Computed values

1. α-cristobalite SiO2(101) with a single-silanol density of 4.9 nm⁻², band of the antisymmetric Ge-O stretch of OH bonded to Ge (one mode per cell) at the reacting site before the step Ge-O-H* + Hf(NMe2)4 → Ge-O-Hf(NMe2)3* + HNMe2 (earlier: GeCl4 binds at O-H and loses Cl as HCl, then H2O replaces the grafted group's Cl with OH, releasing HCl (three times)), A_cell = 1.6 nm²: r²SCAN+rVV10 (remark: such values missed their lab check in r2SCAN+rVV10) harmonic normal-mode frequency 772 cm-1, harmonic frequency ω of the deuterated analog (D for H) 763 cm-1
2. gallium zinc oxide (amorphous, 2 Ga per 1 Zn), O atom (bonded to 3 Ga at 1.85 to 2.08 Å), non-defective cell, melt-quench realization 3: LAK on r²SCAN geometries (remark: such values missed their lab check; a learned potential made the glass) ¹⁷O C_Q 5.46 MHz
3. breakup of surface-bound RhCl(PF3)2 into adsorbed RhCl(PF3) and PF3 fragments on the (211) face of rhodium already carrying 7.9 NH per square nanometer, lateral cell area: 1.78 nm²: rev-vdW-DF2 (remark: the saddle has no imaginary mode on a rigid slab) TS Rh···P distance (bond cleavage) 2.57 Å, net charge on the adsorbate at the saddle point (Bader partitioning) -0.66 e, ZPE correction to E_a,fwd -0.01 eV
4. 4H-silicon carbide, interstitial Pt, 4H polytype, charge -1, spin 1/2, about C1 symmetry, nucleus: Si with 4 C at 1.84 to 1.89 Å, 2.98 Å from the atom with the most spin: HSE06 (remark: rough, as it's sensitive to the k-mesh; the isotropic part lacks core polarization) ²⁹Si a_iso -21.1 MHz, axial component b of the ²⁹Si hyperfine tensor (A∥ = a + 2b) -1.59 MHz
5. orthorhombic disilicon dinitride oxide (space group No. 36), substitutional vanadium impurity at the Si site, spin state with total moment 0 μB for defect charge +1 and 1 μB for defect charge 0: r²SCAN + one-dimensional multiphonon theory with HSE06 coupling (remark: depends on where the coupling is taken; such values missed their lab check badly, and real capture can be far faster) hole capture cross section by direct multiphonon emission at 300 K for the defect in charge state 0 2.5e-19 cm²
6. H-decorated P_Si near the (001) Si–SiO2 interface, depth in Si = 7.8 Å, relative to interface 1: HSE06 (remark: one site in one model; this method missed its lab check) P-31 Fermi-contact coupling constant of the atom with the highest spin density, charge state +1 398.6 MHz
7. diamond(111), with one H on each top C atom, after replacing 18.3 H per nm² by F, reaction H(surface) + 1/2 F2(g) → F(surface) + 1/2 H2(g), A = 0.88 nm² per surface cell: rev-vdW-DF2//r²SCAN+rVV10 (remark: r2SCAN+rVV10 missed its lab check on metals) mean energy of reaction for building up this coverage from zero -1.58 eV
8. cubic trimolybdenum silicide (space group No. 223), substitutional Hf impurity at the Mo site: optB86b-vdW on r²SCAN geometries (remark: not checked against measurements) solution energy of Hf relative to bulk Hf and bulk Mo -0.13 eV
9. ordered Hf0.5Zr0.5O2 (space group No. 7), substitutional La impurity at the Zr site next to a substitutional Al impurity at the Hf site, polar orthorhombic phase, Hf and Zr in alternate (001) planes, charge -1, spin 1/2, about C1 symmetry, nucleus: Hf with 7 O at 2.02 to 2.35 Å, 3.65 Å from the atom with the most spin: PBEsol on HSE06 geometries (remark: this charge is never the stable one; the isotropic part lacks core polarization) isotropic hyperfine coupling constant of ¹⁷⁷Hf -6.38 MHz, ¹⁷⁷Hf anisotropic hyperfine parameter b (A∥ = a + 2b) 1.09 MHz
10. Si0.5Ge0.5(100), with OH on each dimer's Si and H on its Ge, on alternate sides of the row, C atom (in C2H6Al; bonded to 3 H and Al; one of 2 alike) of reacted AlMe3 (split into C2H7AlO (with OH from the slab, with no bond to the surface) and CH3 (on Si)), coverage 0.82 per nm²: PBEsol ΔSCF on r²SCAN+rVV10 geometries (remark: its lab check passed, but had no case like this; one random arrangement of the alloy; other products may be lower) E_B(C 1s) (adsorbate-free surface E_vac = 0, calibrated to one experimental line) 288.22 eV
11. the reaction Ru(PhEt)(chd)* → Ru(chd)* + PhEt* on Ru(10-15) precovered with 5.9 O per nm², 1.69 nm² cell, PhEt: ethylbenzene, chd: 1,3-cyclohexadiene: optB88-vdW//rev-vdW-DF2 (remark: the same calculation in rev-vdW-DF2 missed its lab check on clean surfaces' barriers; the layer rearranges into a higher form than its reference, and a lower one may exist; the search may have missed a lower arrangement of the layer; the top lies below the separated reactants or products) TS energy vs. gas-phase reactant -3.43 eV
12. m-zirconium oxide, substitutional Y impurity at the Zr site next to a substitutional C impurity at the O site, charge +2, spin 1/2, on the O site with 3 Zr at a mean 2.09 Å, about C1 symmetry, nucleus: Zr with 7 O at 2.10 to 2.23 Å, 2.93 Å from the atom with the most spin: r²SCAN on HSE06 geometries (remark: the isotropic part is numerically unsure by about 3 MHz; the isotropic part lacks core polarization; in a test radical the isotropic part was over 25% off the all-electron value) ⁹¹Zr isotropic hyperfine coupling constant -9.34 MHz